An isolated sheet of GaSbS3 was studied in PBEsol, where its theoretical band-gap energy equals 1.19 eV.
Within PBE, CdZnS2 (R3m) (ε_biax = -2% in the (0001) plane) is found to have a theoretical band-gap energy of 1.25 eV.
Within PBEsol, LaNdCrO4 (I4mm) is found to have a volume per atom of 13.8 Å³ per atom.
Al4NAsSb2 (R3m) was studied in MACE-MPA-0 (machine-learned potential), where its ΔHf equals -0.19 eV/atom.
Fe7Ni (C2/m) was studied in LDA, where its electronic DOS in a window of about ±0.2 eV centered on the Fermi energy equals 1.208 states/eV per atom, its near-EF spin polarization equals 8.93 % and its largest local spin magnetic moment μ_spin equals 1.973 μB.
Within revPBE, Al3SbAs2 (Imm2) is found to have a volume per atom of 26.3 Å³ per atom.
Within PET-OMat-S (machine-learned potential), Pb2MgMoO6 (I4/m) (ε_biax = -1% in the (001) plane) is found to have a strain-induced change in total energy of 1.412 meV/atom and an avg. in-plane stress (+ = tension) of -1.764 GPa.
LaMn2Li3 (P6/mmm) (+2.4% uniaxial strain along [1-100], other dimensions held) was studied in PET-OMat-S (machine-learned potential), where its strain-induced change in total energy equals 1.452 meV/atom and its uniaxial tensile stress (negative in compression) equals 0.897 GPa.
GeSi2O6 (C222) (uniaxial strain ∥ [100]: -1%) was studied in rigid-ion Morse (force field), where its strain-induced change in total energy equals 0.558 meV/atom and its uniaxial tensile stress (negative in compression) equals -1.196 GPa.
Au2Ge (Fd-3m) was studied in HSEsol, where its theoretical band-gap energy equals 0.00 eV.
An isolated sheet of HfZrS4 (isotropic in-plane strain of -2%) was studied in LDA, where its strain-induced change in total energy equals 9.978 meV/atom and its mean in-plane 2D stress (positive = tensile) equals -2.155 N/m.
Within LDA, LiAuReCl6 (R3) (remark: doubtful: it includes the strain energy of another functional's geometry) is found to have a ΔHf of -0.83 eV/atom.
Within PBE, InGaAsSb (R3m) is found to have a volume per atom of 30.1 Å³ per atom.
Within rev-vdW-DF2, ScKH2F2 (R3m) (remark: doubtful) is found to have a directionally averaged hole effective mass (harmonic mean) of 3.572 m_0.
YPtBi (F-43m) (uniaxial strain ∥ [001]: -0.8%) was studied in PW91 (remark: without LO-TO splitting), where its highest optical phonon frequency at Γ equals 157 1/cm.
Within MACE-MPA-0+D3(BJ) (machine-learned potential), NaLiTaNbO6 (R3) is found to have a volume per atom of 12.1 Å³ per atom.